{"formula": "(100)-oriented Cl1 O1 Pu1 surface", "sg": "#129", "case": "3.9 Å thin film", "xc": "r2SCAN", "electron affinity χ [eV]": 3.45}
{"formula": "(10-11)-oriented Co2 Sn4 Zn1 surface", "sg": "#166", "case": "10.8 Å thin film", "xc": "rev-vdW-DF2", "work function [eV]": 4.53}
{"formula": "HfTi2Se6", "sg": "P-31m", "case": "sheet, 1 layer", "xc": "HSEsol", "remark": "doubtful: this k-mesh is coarse for a metal", "electron affinity χ [eV]": 5.20}
{"formula": "Nb1 O4 Sc1", "sg": "#63", "xc": "HSE06", "mass per unit volume [g/cm3]": 3.906, "average nearest-neighbor distance [angstrom]": 1.872, "a [angstrom]": 5.914, "lattice parameter b [angstrom]": 8.870, "unit cell dimension c [angstrom]": 6.543, "mean separation ⟨d⟩ between niobium and its 4 closest neighbors [angstrom]": 1.844}
{"formula": "Mg1 O2", "sg": "#205", "case": "Ni on the Mg site, substituted fraction x = 1/16", "xc": "PBEsol", "ΔE_sub [eV]": 4.11}
{"formula": "O4 Sr5", "sg": "#87", "xc": "r2SCAN", "volume per atom [Å3/atom]": 20.2}
{"formula": "famatinite Cu3SbS4", "sg": "I-42m", "case": "Si substituting for S, 1 in 16", "xc": "LDA", "remark": "doubtful: it includes the strain energy of another functional's geometry", "ΔE_sub [eV]": 1.77}
{"formula": "Pd1 Pt2 Ti2", "sg": "#127", "case": "neutral vacant Pd site, 30 atoms per supercell", "xc": "rMS-RPBEl", "density of states within about 0.4 eV of the Fermi energy [states/eV per atom]": 0.658}